Computed values

## InGaZnO<sub>4</sub> with an amorphous structure, O atom (bonded to 2 In and 1 Ga; 3.29 Å from the defect) at an O vacancy holding two H (charge +2; as one H on metal and a hydroxyl; the missing O was bonded to 2 In, 1 Ga and 1 Zn; nearest metals In at 2.0 Å, Zn at 2.1 Å, Ga at 2.3 Å, In at 2.8 Å and Zn at 3.2 Å)
DFT (r2SCAN) results
remark: not checked against measurements; a learned potential made the glass; without the cell's charged background, about 0.2 eV higher per unit of positive charge; with the core hole its sign may differ
initial-state oxygen 1s core-electron binding energy minus its mean value in the film without defects: 0.23 eV
initial-state chemical shift of the O 1s XPS binding energy from the same atom's defect-free value: 0.06 eV